1. Sr₆Te₅Se (space group #12): GGA-PBEsol direction-averaged optical dielectric constant 6.101, n∞ (orientational average) 2.470
2. Pt₃Au₆ZnHg₂ (space group #35): rev-vdW-DF2 average DOS within approximately ±0.4 eV of the Fermi level 0.323 states/eV per atom
3. TaRh₂Cu (space group #225): optB86b-vdW atomic volume 14.2 Å^3/atom
4. CaPbF6 (space group Fm-3m), at 4 GPa: HSE06 hybrid DFT calculated minimum vertical band gap 6.350 eV